First-principles data

Ba2S6TaY [R-3m] by r²SCAN+rVV10 → theoretical least direct gap 0.65 eV, theoretical band gap with spin-orbit coupling 0.64 eV
Ru4Al3Si [R-3m] by DFT (r2SCAN) → colour CIELAB (L*) 57, colour CIELAB (a*) 5, colour CIELAB (b*) -16, colour CIELAB (C*) 17
OPb [Imm2] by r²SCAN+rVV10 → nearest neighbours (Pb–O) 2.23 Å
CeP2S6Tl [P21/c] by DFT (r2SCAN) → magnetic moment 0.1 μB per atom
BaCoO5Y2 [Pnma] by hybrid DFT (HSE06) → theoretical band gap 3.7 eV
Co2GaIn4Zr4 [P2/m] by DFT (r2SCAN) → nearest neighbours (Co–Co) 2.61 Å, nearest neighbours (Zr–Co) 2.63 Å, nearest neighbours (Co–In) 2.79 Å, nearest neighbours (In–Ga) 2.92 Å
NaCaNpBr6 [P-31c] by r²SCAN+U → mean Bader charge (Na) 0.89 e, mean Bader charge (Ca) 1.57 e, mean Bader charge (Np) 2.01 e, mean Bader charge (Br) -0.75 e
LaNiRh2Sc2Sn3 [Amm2] by DFT (r2SCAN) → interband ε2 (3 eV) 17, interband ε2 (5 eV) 9.4